First-principles data

DFT-r2SCAN run on 2H-AlN, Re-for-Al substitution (ReAl), charge-state-specific ground-state geometry (remark: not checked against measurements) finished: (2+/+) level relative to the valence band maximum = 1.91 eV, linear pressure coefficient of ε(+2/+1) − E_VBM = -7 meV/GPa, pressure coefficient of EC − ε(+2/+1) = 49 meV/GPa
DD-RSH-CAM run on C-type Y2O3, B-for-O substitution (BO) (remark: an unsure finite-size correction; the host's gap may be too wide) finished: (5+/4+) level relative to the valence band maximum = 3.56 eV, (5+/4+) level's depth below the conduction band minimum = 3.52 eV
DFT-HSE06 run on 4H-SiC, interstitial O atom (O_i), total magnetic moment 1 μB for q = +1 and 0 μB for q = 0, metastable configuration at q = 0 finished: (+/0) level relative to the valence band maximum = 0.57 eV, donor ionization energy (+/0) = 2.57 eV
DFT-HSE06 run on h-BN, Co-for-B substitution (CoB) (remark: less sure for a partly filled d or f shell; the host's gap may be too narrow; this method missed its lab check) finished: (+/0) level relative to the valence band maximum = 1.12 eV, donor ionization energy (+/0) = 4.39 eV, acceptor ionization energy (0/-) = 2.62 eV, (0/-) level's depth below the conduction band minimum = 2.89 eV